Calculated properties

formula & system & method & remark & rise of the HF (at 14.8 fs) [Å] & rise of the HF (at 29.8 fs) [Å] & rise of the HF (at 47.8 fs) [Å] & rise of the HF (at 65.8 fs) [Å] & rise of the HF (at 86.8 fs) [Å] & rise of the HF (at 110.8 fs) [Å] \\
\hline
initially bare Ge(100), with buckled dimers (p(2×2)), then modified (added HF: 6.3 per nm²) & recoil ejection of HF from the surface, kick along the outward normal to the group HF as a whole, which has no covalent bonds to the surface and whose F is outermost, 1.28 nm² cell at 0 K, one trajectory after a recoil of 1.415 eV & r2SCAN molecular dynamics & may be off, as the trajectory didn't conserve energy well & 0.530 & 1.01 & 1.54 & 2.01 & 2.50 & 3.02 \\